We ran r2SCAN on HSE06 geometries on the tin-copper pair (Sn_Hf–Cuᵢ) in m-hafnium dioxide (charge +2, spin 1/2, about C1 symmetry, nucleus: Cu with 4 O at 1.90 to 1.93 Å, 1 Sn at 2.53 Å and 1 Hf at 2.56 Å, part of the defect and with the most spin) (remark: transition-metal guests' couplings missed their lab check; the orbital term is left out, and may be large) and found that its axial ⁶³Cu hyperfine coupling b (A∥ = a + 2b) is -228 MHz.
When the gas-phase protolysis NiClI + HI → NiI2 + HCl is calculated with CCSD(T)//ωB97X-D3(BJ) (remark: the same calculation in ωB97M-V missed its lab check on transition metals' reaction enthalpies), the reaction enthalpy at 298 K is -21.3 kJ/mol.
When aqueous [Sn(C6H5O2)(H2O)2]⁺ (distorted seesaw, singlet, ligand bound by 1 phenolic O and 1 phenolic OH, protonated at coordinated phenolic O; ligand, in any protonation state: catecholate) is calculated with B3LYP-D4/C-PCM with no outer waters, the bond length from Sn to the ligand's phenolic O is 2.103 Å, the bond length from Sn to the ligand's phenolic OH is 2.520 Å, the shortest bond length from Sn to water is 2.385 Å and the longest bond length from Sn to water is 2.426 Å.
When Ta interstitial in a-Si₂N₂O (charge state +2, EF at midgap, averaged over the lowest-energy site of each cell) is calculated with r2SCAN+rVV10 on r2SCAN geometries (remark: not checked against measurements; a learned potential made the glass; the guest binds to a flaw of the glass in some cells), the solution energy (against bulk Ta) is 2.85 eV and the solution energy (against a free Ta atom) is -5.45 eV.
When an In atom (bonded to 5 O; 3.97 Å from the defect) at two interstitial H from a split H2 (charge 0; as one H on metal and a hydroxyl; the metals nearest to either H are Zn at 1.6 Å, Zn at 1.7 Å, In at 2.6 Å, Zn at 2.6 Å and In at 2.6 Å) in amorphous indium zinc oxide with an atomic In:Zn ratio of 2:1 is calculated with LAK on r2SCAN geometries (remark: such values missed their lab check, which had only other elements; a learned potential made the glass), the quadrupole coupling C_Q of ¹¹⁵In is -65 MHz.
We ran HSE06-D3(BJ)//r2SCAN+rVV10 on the reaction O-H* + GeF4 → O-GeF3* + HF (first ligand exchange) on α-cristobalite SiO₂(101) with a single-silanol surface concentration of 4.9 × 10¹⁴ cm⁻² (1.63 nm² surface cell) (remark: r2SCAN+rVV10 missed its lab check on barriers; the saddle covers only part of the step) and found that its activation barrier (from the adsorbed state) is 0.52 eV, its transition-state energy (relative to the separated reactants) is -0.01 eV and its overall barrier (largest rise from any state to a later one, desorption included) is 0.52 eV.
We ran HISS on phosphorus-site tin in gallium(III) phosphide (total magnetization (μB): 2 for q = +1, 1 for q = 0) (remark: the spin is unsure; such values missed their lab check) and found that its emission width at 0 K (electron capture at charge +1) is 0.20 eV.
We ran optB86b-vdW on r2SCAN geometries on nitrogen-site cadmium in N₅Ta₄ (I4/m, no. 87) (energetically preferred site among the inequivalent ones) (remark: not checked against measurements) and found that its solution energy (against bulk Cd and N2) is 5.57 eV.
We ran HSE06-D3//r2SCAN+rVV10 on EtOH adsorbed on AlN(10-10), with one OH on each top Al and one H on each top N (adsorbed without dissociation, 1.08/nm²) (remark: not checked against measurements; the surface is metastable, as it has a lower form) and found that its adsorption energy (negative if bound) is -0.71 eV.
When antimony-site palladium in BiSbTe₃ (P2/m, no. 10) (alloy with ordered site occupancies, growth conditions best suited to forming the defect, μ_Pd − μ_Pd(elemental) = -0.87 eV, μ_Sb − μ_Sb(elemental) = -0.2 eV) is calculated with r2SCAN+rVV10 with HSE06 band edges (remark: an unsure finite-size correction; not checked against measurements), the formation energy with Fermi level at valence band top (charge 0) is 1.34 eV, the formation energy with Fermi level at valence band top (charge -1) is 1.36 eV, the formation energy with Fermi level at valence band top (charge -2) is 1.93 eV, the formation energy with Fermi level at valence band top (charge -3) is 2.30 eV and the formation energy with Fermi level in mid gap is 1.06 eV.
When a Zn atom (neighbours O at 1.90, 1.95 and 2.01 Å; H at 1.66 Å; nearest metal Zn at 2.81 Å; 1.66 Å from the defect) at an O vacancy holding one H (charge -1; as H on metal; the missing O was bonded to 4 Zn; nearest metals Zn at 1.7 Å, Zn at 2.0 Å, Zn at 2.3 Å, Zn at 2.7 Å and Zn at 3.3 Å) in amorphous Ga-Zn oxide (Ga:Zn = 1:2) is calculated with HSE06 on r2SCAN geometries (remark: such values missed their lab check; a learned potential made the glass; it may ionize in a larger cell; metals trap two of the electrons, and in HSE06 such forms are almost never as stable as charge +1; includes a lasting rearrangement of the glass), the quadrupole coupling C_Q of ⁶⁷Zn is 18.3 MHz and the field-gradient asymmetry η is 0.49.
We ran r2SCAN+rVV10//rev-vdW-DF2 on the surface reaction HCOOH_ads → COOH_ads + H_ads on Rh(211) with 9.4 × 10¹⁴ cm⁻² of preadsorbed CO (1.07 nm² surface supercell) (remark: the same calculation in rev-vdW-DF2 missed its lab check on clean surfaces' barriers; the layer rearranges into a higher form than its reference, and a lower one may exist; the barrier may be too high, as the path starts above the reactants' lowest state; the slab's lower magnetic state isn't used) and found that its reverse activation barrier from the separately adsorbed products is 0.97 eV.
We ran transition-state theory on RPBE on a Nb adatom on Ni(111) (remark: the same calculation in r2SCAN+rVV10 missed its lab check on barriers; only a scale, as the barrier is under 3 kT) and found that its rate per path of hopping in the easiest direction (250 °C) is 2.7e+11 s⁻¹ and its rate per path of hopping in the easiest direction (400 °C) is 4.5e+11 s⁻¹.
When the divacancy (V_C–V_C) in carbon (Fd3̄m, no. 227) (charge -1, spin 1/2, about Cs symmetry, nucleus: C with 3 C at 1.50 Å, 2.64 Å from the atom with the most spin) is calculated with r2SCAN on HSE06 geometries (remark: may be spin-contaminated; in a test radical the isotropic part was over 25% off the all-electron value), the isotropic ¹³C hyperfine coupling a is 258 MHz and the axial ¹³C hyperfine coupling b (A∥ = a + 2b) is 42.2 MHz.
When a slab model of the monoclinic HfO₂ (111) surface (P21/c, free-standing, 6 cation layers) (2 Hf of the second cation layer replaced by La, with 1 O vacancy, per 49 Å² cell, no adsorbates) is calculated with PBEsol on r2SCAN+rVV10 geometries (remark: not checked against measurements), the solution energy (taking up hexagonal La2O3 and giving off monoclinic HfO2) is 0.171 eV per La and the change on doping in the vacuum-level step (face near the dopants minus far face) is -0.81 eV.
We ran RPBE//rev-vdW-DF2 on the elementary step *SiCl₂CH₃ → *SiClCH₃ + *Cl on tetragonal-phase MoSi₂(110) with mixed Mo/Si termination (remark: not checked against measurements) and found that its reaction energy (each species adsorbed separately) is -0.33 eV.
We ran r2SCAN+rVV10 on the band of the antisymmetric Hf-Cl stretch of Cl bonded to Hf (one mode per cell) at the reacting site after the step O-H* + O-HfCl3* → (O)2HfCl2* + HCl (earlier: HfCl4 binds at O-H and loses Cl as HCl) on dimerized Si(100)-(2×1) slab with one Si–OH and one Si–H bond per dimer (all Si–OH on the same side of the row) (1.2 nm² supercell) (remark: not checked against measurements; the product may have lower forms) and found that its infrared intensity (per cell, field normal to the surface) is 10 km/mol.
When platinum dialuminide (Fm3̄m, no. 225) (fluorite, sheared on the (111) plane in the [11̄0] direction, all other stresses relaxed to zero) is calculated with r²SCAN (remark: this method missed its lab check; in r2SCAN an instability sets in before the peak), the ideal shear strength (first peak of the true stress) is 3.23 GPa and the ratio of the ideal strength to the shear modulus is 0.081.
When Si₂Cl₆ on Si-terminated NbSi₂(101̄2) with 7.8 Cl atoms per nm² preadsorbed (1.53 nm² surface supercell) is calculated with optB88-vdW//rev-vdW-DF2 (remark: the same calculation in rev-vdW-DF2 missed its lab check on clean surfaces; the surface itself rearranges; the layer rearranges into a lower form than its reference), the adsorption energy (negative if bound) is -0.63 eV and the change in adsorption energy from the clean surface (positive if weaker) is 0.04 eV.
When F⁻-induced Hf–O bond scission in the HfO₂ model cluster Hf(OH)₃-OHf(OH)₃ in water (extra explicit waters: 3, etchant: 1 M, path: new group binds to the metal first) is calculated with ωB97M-V/SMD//B3LYP-D4 (remark: this method missed its lab check; the metal has fewer neighbors than in many solids, so may react far more easily than its film; the metal may hold too few waters; ωB97M-V's barriers on metals are below measured ones; forms with a further bridge, which can be much lower, were left out), the Gibbs energy barrier at 25 °C (largest rise from the reactants or any minimum reached first) is 58.9 kJ/mol and the log10 of the Eyring rate per bond in s⁻¹ (25 °C, 1 mol/L of etchant) is 2.5.
When nitrogen-site selenium in ordered Sc₀.₁₂₅Al₀.₈₇₅N (Cm, no. 8) (alloy with ordered site occupancy, 2a crystallographic site with 4 adjacent aluminum atoms, 1.94 Å away on average) is calculated with r2SCAN with HSE06 band edges + a polaron self-interaction correction (remark: such peaks were too low in GaN; this method missed its lab check on levels), the emission peak if radiative (hole capture at charge 0) is 4.21 eV.
When an O atom (bonded to 1 In, 1 Ga and 2 Zn; 2.90 Å from the defect) at interstitial H (charge -1; as H on metal; nearest metals Zn at 1.7 Å, In at 1.9 Å, Zn at 2.9 Å, Zn at 3.4 Å and Ga at 3.5 Å) in a-In–Ga–Zn–O with cation ratio In:Ga:Zn = 2:1:3 is calculated with r²SCAN (remark: such values missed their lab check; a learned potential made the glass; usually not the lowest form at this charge; includes a lasting rearrangement of the glass), the quadrupole coupling C_Q of ¹⁷O is -1.97 MHz and the field-gradient asymmetry η is 0.56.
We ran ωB97M-V/SMD//B3LYP-D4 on the first transition state in the aqueous cleavage of the Si-Si bond of SiF-Si across the dimer of a nine-atom cage cut from Si(100) and capped with H (a cluster model of silicon) by water (3 further explicit waters, in pure water, associative path; at this point: Si-O forms and H transfer) and found that its Si-Si Wiberg bond order (bond to the leaving group) is 0.78, its intrinsic atomic orbital charge on the central Si is 0.79 e, its intrinsic atomic orbital charge on the leaving Si is -0.07 e and its Si-O Wiberg bond order (forming bond) is 0.50.
We ran PBEsol on HSE06 geometries on the germanium-silicon pair (Ge_Al–Si_Al) in alpha-aluminium oxide (charge +1, spin 1/2, about C1 symmetry, nucleus: Al with 6 O at 1.84 to 2.00 Å, 3.43 Å from the atom with the most spin) (remark: this charge is never the stable one) and found that its quadrupole coupling eQVzz/h of ²⁷Al is -3.29 MHz and its net spin on the atom (in its Voronoi cell) is 0.003 electrons.